First-principles data

TaCoSi [Pnma] by v2-sregTM -> mean density of states in a window of roughly ±0.4 eV centred on E_F 0.431 states/eV per atom
Fe₃CoPt₄ intermetallic [P4/mmm, #123], (110) facet, 5.7 Å thick layer by EAM (force field) -> γ_surf 2.64 J/m2